AMSET without the carriers' screening of phonons (r2SCAN's bands fitted to HSE06's, with spin-orbit coupling) gives hexagonal K1 Sb1 Sn1 (space group P6_3mc) (temperature: 300, bands: hse06, carriers: electrons, doping: 19) a mobility of electrons at 300 K by AMSET of 246 cm²/(V s), a mobility of electrons at 300 K by AMSET along the second-best axis of 303 cm²/(V s), a share of polar phonons in the pure crystal's scattering of electrons at 300 K of 88 %, a rate at which polar phonons scatter electrons in the pure crystal at 300 K of 25.1 per ps, a mobility with 10¹⁹ electrons per cm³ at 300 K by AMSET of 167 cm²/(V s) and a conductivity with 10¹⁹ electrons per cm³ at 300 K by AMSET of 267 S/cm. AMSET (on r2SCAN's bands) predicts that orthorhombic As1 Cl2 Ga1 Hg1 (space group Fddd) (wavelength: 355, thickness: 2000, diameter: 80, bias: 5, gap: HSE06, bands: semilocal) has a mobility of electrons in the photodiode of 54.4 cm²/(V s) and a mobility of holes in the photodiode of 1.6 cm²/(V s). Boltzmann equation in r2SCAN+U gives rhombohedral Al1 B2 Cr1 O6 (space group R-3) (temperature: 300, grain: 20) (remark: without scattering by spins) a mean lattice thermal conductivity at 300 K by the Boltzmann equation in r2SCAN+U of 41.50 W/(m K), a lattice thermal conductivity in its worst direction at 300 K by the Boltzmann equation in r2SCAN+U of 37.55 W/(m K), a ratio of the best direction's lattice thermal conductivity to the worst's at 300 K by the Boltzmann equation in r2SCAN+U of 1.16 and a mean lattice thermal conductivity in r2SCAN+U at 300 K in grains of 20 nm of 12.6 W/(m K). r2SCAN+rVV10, with independent particles predicts that RhIrIn2 (space group Fm-3m) has a film's extinction coefficient k at 193 nm of 1.83, a film's refractive index n at 193 nm of 2.63 and a thickness for an optical density of 3 at 193 nm of 56 nm. HSE predicts that rhombohedral Be1 Se4 Zn3 (space group R3m) has a calculated band gap of 2.83 eV. r2SCAN+D4 predicts that orthorhombic Cl1 F1 Ge1 (space group Pnma) has a density of 3.37 g/cm³ and an energy above competing phases of 11 meV/atom. r2SCAN+rVV10 predicts that Pb3Bi2Te6 (space group Cmcm) has a net magnetic moment of 0.00 μB per atom. r2SCANh gives scheelite-type barium tungstate (space group I4_1/a) a formation energy of -2.86 eV per atom. Experimentally, it has a formation enthalpy of -407.7 kcal/mol, or -2.947 eV/atom (298 K). DD-r2SCANH with spin-orbit coupling gives cubic B6 O12 S1 Zn4 (space group I-43m) a calculated band gap of 8.11 eV. r2SCAN+rVV10 gives rhombohedral Al4 Bi2 In1 Sb3 (space group R3m) a bulk modulus of 50 GPa. r²SCAN predicts that monoclinic lithium metavanadate (space group Cc) has a formation energy of -2.51 eV per atom. HSE predicts that orthorhombic Be1 Br4 Se4 Zn5 (space group Cmm2) has a calculated band gap of 3.34 eV. r²SCAN gives trigonal Al1 Cu3 Ga3 (space group P3m1) a density of 6.74 g/cm³, a cohesive energy of 3.49 eV/atom and a states at Fermi level of 0.275 per eV per atom. r2SCAN+rVV10 predicts that tetragonal magnesium germanium nitride (space group I-42d) (temperature: 300) has a lattice thermal conductivity in its best direction at 300 K by the Boltzmann equation in r2SCAN of 72.44 W/(m K), a mean lattice thermal conductivity with one isotope of each element at 300 K by the Boltzmann equation in r2SCAN of 76.89 W/(m K), a share of the heat-carrying phonons' scattering that is by four-phonon collisions at 300 K by the Boltzmann equation in r2SCAN of 1.8 %, a free path beyond which half of the heat is carried at 300 K by the Boltzmann equation in r2SCAN of 189.8 nm, a lattice thermal conductivity along a at 300 K by the Boltzmann equation in r2SCAN of 66.83 W/(m K) and a lattice thermal conductivity along b at 300 K by the Boltzmann equation in r2SCAN of 66.83 W/(m K). r²SCAN gives tetragonal Ba2 F1 O4 Rb1 Ti1 (space group I4/mcm) a volume of 18.1 Å³ per atom. r2SCANh gives SrCaAuSb (space group P4/nmm) a volume of 28.4 Å³ per atom. r2SCAN+rVV10 gives orthorhombic H1 Nb1 O5 Ti1 (space group Pnma) a free path beyond which half of the heat is carried at 300 K by the Boltzmann equation in r2SCAN of 15.4 nm, a mean lattice thermal conductivity with one isotope of each element at 300 K by the Boltzmann equation in r2SCAN of 3.76 W/(m K), a share of the heat-carrying phonons' scattering that is by four-phonon collisions at 300 K by the Boltzmann equation in r2SCAN of 10.8 % and a lattice thermal conductivity in its best direction at 300 K by the Boltzmann equation in r2SCAN of 6.95 W/(m K). r²SCAN gives tetragonal Bi1 Pb1 Pd1 (space group I4mm) a bulk modulus of 40 GPa. r2SCAN+rVV10 predicts that Ba8O7 (space group Fm-3m) has a bulk modulus of 65 GPa. r²SCAN gives the (001) face of triclinic Ga1 O6 Si2 Tl1 (space group P1) (remark: may be polar) a surface energy of 1.18 J/m². r²SCAN predicts that rhombohedral Hf3 N4 Sc1 (space group R-3m) has a logarithmic mean energy of the phonons that couple in r2SCAN of 26.6 meV, a London penetration depth without defects in r2SCAN of 35 nm, a coherence length without defects in r2SCAN of 103 nm, a spread of the superconducting gap over the Fermi surface in r2SCAN of 53 % and a product of λ and the phonons' mean square energy in r2SCAN of 1096 meV². r²SCAN predicts that the (102) face of cotunnite hafnium dioxide (space group Pnma) has a surface energy of 1.49 J/m². r2SCAN+rVV10 predicts that rhombohedral Ba1 Te4 Y3 (space group R-3m) has a volume of 32.2 Å³ per atom. r²SCAN gives orthorhombic lithium metaborate (space group Pna2_1) (temperature: 80) a lattice thermal conductivity in its best direction at 80 K by the Boltzmann equation in r2SCAN of 791.97 W/(m K), a mean lattice thermal conductivity with one isotope of each element at 80 K by the Boltzmann equation in r2SCAN of 851.63 W/(m K), a share of the heat-carrying phonons' scattering that is by four-phonon collisions at 80 K by the Boltzmann equation in r2SCAN of 0.0 %, a free path beyond which half of the heat is carried at 80 K by the Boltzmann equation in r2SCAN of 7621.6 nm, a lattice thermal conductivity along a at 80 K by the Boltzmann equation in r2SCAN of 630.92 W/(m K) and a lattice thermal conductivity along b at 80 K by the Boltzmann equation in r2SCAN of 791.97 W/(m K).